DFT results

Calculations on Mg3Al2Ge3 (Pnma) with DFT-r2SCAN yield a calculated density of 3.69 g/cm^3, a formation energy with respect to competing phases of 83 meV/atom, a crystal binding energy relative to isolated atoms of 3.12 eV/atom and a DOS(EF) of 0.14 per eV per atom.

Calculations on a (111)-oriented cubic zirconia surface (Fm-3m) with DFT-r2SCAN yield a surface energy of 1.1 J/m². Experimentally, ZrO2 (amorphous) has a mean surface energy of 0.5 J/m² (surface in air, drop solution calorimetry).

With r²SCAN+U, we obtain for YCoW2O8 (P-1) a calculated direct gap Eg^dir of 1.29 eV.

Calculations on the (0001) surface of Nb2Cr2C3 (R-3m) with DFT-r2SCAN yield an adsorption energy of intact H2O (r²SCAN) of -0.40 eV.